compound & space group & system & functional & net spin on all the Hf atoms [electrons] & net spin on all the Mn atoms [electrons] & net spin on all the O atoms [electrons] \\
\hline
monoclinic hafnium oxide & P2$_1$/c & point defect Mn$_\text{Hf}$, charge state -2, total spin 5/2, approximate point group C1 & HSE06 & 0.03 & 4.66 & 0.30 \\